Simulation summary

SnSi₇C₈ (space group C2), neutral C interstitial, 48 atoms/cell by HSE06 (remark: doubtful) → calculated widest band gap in the vicinity of the Fermi level 0.937 eV
Mn₂SnF₆(112̄0) slab (space group P3̄1m), thickness t = 8.3 Å by PBEsol → CBM depth below vacuum 2.8 eV
PdCu2Sn2 (space group P-6m2), (11-20) surface, 6.6 Å film by PET-OMat-S (machine-learned potential) → surface energy γ 0.7 J m⁻²
UWB₄ (space group Cmmm), neutral W vacancy, 24 atoms/cell by LDA → average DOS within approximately ±0.4 eV of the Fermi level 0.845 states/eV per atom, largest on-site spin moment 0.000 μ_B
Y₆IrO₁₂ (space group R3̄) by PBEsol → lattice parameter along the a axis 9.699 Å, c-axis length 9.267 Å
In₃Al₂N₃P₂ (space group Cm) by r²SCAN+rVV10 → formation energy per atom -0.5 eV atom⁻¹
ScRu₂Ge₂ (space group I4/mmm), neutral Ru antisite on the Sc site, 25-atom host supercell, chemical potentials taken from the elemental phases by r2SCAN → defect formation energy 4.3 eV
Mg₃WN₃(0 0 1) slab (space group Cmcm), thickness t = 6.6 Å by vdW-DF3-opt2 → workfunction 3.6 eV
Y2Ni4GeSb3 (space group C222) by LDA → average DOS within approximately ±0.4 eV of the Fermi level 0.459 states/eV per atom
Mg₄PtSi₂ (space group R3̄m), Al atom occupying a Pt lattice site, 1-in-4 replacement by r²SCAN+SOC → average DOS within approximately ±0.4 eV of the Fermi level 0.276 states/eV per atom
WMoRu₅Co (space group Amm2), Pd atom occupying a Co lattice site, 1-in-4 replacement by BEEF-vdW (remark: doubtful: it includes the strain energy of another functional's geometry) → substitution energy E_sub 0.0 eV
CdZn₄O₅ (space group I4̄) by r²SCAN+D4 → harmonic average of the effective mass of holes over crystal directions 0.412 m0
Pt2NiCu9 (space group P-3m1), (0001) surface, 6.3 Å film by LDA (remark: doubtful) → workfunction 5.4 eV
CsKAs₂F₈ (space group C2) by SevenNet-l3i5 (machine-learned potential) → transverse sound velocity vt of the polycrystalline aggregate 1.313 km/s, ΘD (elastic) 159.7 K
Ba₂HgO₂Br₂(0 1 0) slab (space group C2/m), thickness t = 6.4 Å by r²SCAN+D4 → CBM depth below vacuum 1.5 eV
TaWMoP3 (space group P-6m2), Ag substituting for Mo, 1 in 6 by r²SCAN+rVV10 → average DOS within approximately ±0.4 eV of the Fermi level 0.387 states/eV per atom